Simulation summary

crystal; theory; C–H distance in the transition state, breaking bond [Å]; dTS(H-O), forming bond [Å]; ν_imag of the transition state (magnitude, slab frozen) [cm-1]; net charge on the adsorbate at the saddle point (Bader partitioning) [e]; ZPE difference between transition state and initial state [eV]
the reaction CHC(CH)O* + O* → CHC(C)O* + OH* on Ru(10-15); rev-vdW-DF2; 1.40; 1.22; 1465; -1.69; -0.14